{"formula": "Ta2NbC3(100) surface", "sg": "C2/m, monoclinic", "case": "13.3 Å thick film", "xc": "PBEsol", "density of states within about 0.2 eV of the Fermi level [states/eV per atom]": 0.270}
{"formula": "rhombohedral tungsten disulfide", "case": "two-dimensional (2D) nanosheet, 2 layers thick", "xc": "PBE+D3(BJ)", "mean distance to the nearest neighbour [Å]": 2.409, "height between the outermost atoms [Å]": 9.216, "mean spacing of the layers [Å]": 6.065}
{"formula": "Co", "sg": "Fm-3m", "case": "(110) surface, 4.9 Å film", "xc": "PBEsol", "surface energy [J/m²]": 2.9, "observed": "Co (Fm-3m): mean surface energy = 2.282 J/m² (high temperature, near melting point)"}
{"formula": "HfPt3Se4Te4", "sg": "P3m1", "case": "sheet, 1 layer", "xc": "HSE06", "theoretical smallest direct gap [eV]": 1.239}
{"formula": "Ta3WMo2", "sg": "Amm2, orthorhombic", "xc": "PBEsol", "volume [Å³ per atom]": 16}
{"formula": "LiScBiNbO6", "sg": "Pm, monoclinic", "xc": "WC", "remark": "doubtful: it includes the strain energy of another functional's geometry", "energy of mixing from LiBi2NbO6 and LiSc2NbO6 in the Pm structure [meV/atom]": -43.43}
{"formula": "Cs2TiPCl", "sg": "P-6m2", "xc": "HSE06", "net moment [μB per atom]": 0.4}
{"formula": "ZnO", "case": "(10-10) film, about 14 Å thick", "xc": "r2SCAN", "ionization potential [eV]": 6.0}
{"formula": "orthorhombic cesium lead bromide(010) surface", "case": "9.1 Å thick film", "xc": "PBEsol", "surface energy [J/m²]": 0.2}
{"formula": "CoCuFe4O8", "sg": "F-43m", "xc": "PBE+U", "remark": "doubtful: it includes the strain energy of another functional's geometry", "energy of mixing from CuFe2O4 and CoFe2O4 in the I41/amd structure [meV/atom]": 3.428}
{"formula": "BC8 germanium", "xc": "PBEsol", "density of states within about 0.4 eV of the Fermi level [states/eV per atom]": 0.207}
{"formula": "ordered Bi2S1.5Te1.5", "sg": "Cm, monoclinic", "case": "two-dimensional (2D) nanosheet, 1-layer-thick film", "xc": "LDA", "remark": "doubtful", "electron affinity [eV]": 4.5}
{"formula": "RuNiGe2(100) surface", "sg": "P21, monoclinic", "case": "14.3 Å thick film", "xc": "r2SCAN+rVV10", "surface energy [J/m²]": 1.9}
{"formula": "RbKTiCl6", "sg": "F-43m, cubic", "xc": "r2SCAN", "remark": "doubtful", "mean electron mass [electron masses]": 2.57}
{"formula": "GST124 (GeSb2Te4)", "sg": "R3m, rhombohedral", "case": "two-dimensional (2D) nanosheet, 1-layer-thick film", "xc": "r2SCAN+rVV10", "remark": "doubtful", "electron affinity [eV]": 4.2}
{"formula": "tetragonal BiOBr", "sg": "P4/nmm", "case": "sheet, 2 layers", "xc": "MACE-MPA-0+D3(BJ) (machine-learned potential)", "cleavage energy [J/m²]": 0.3}